formula & space group & functional & result \\
\hline
La2Ni4In3 & Cmce & r²SCAN & cell volume per atom 19.2 Å³/atom \\
ScRh2P2 & I4/mmm, #139 & r²SCAN & ρλ product along the least favorable axis 31.4 ×10⁻¹⁶ Ω m² \\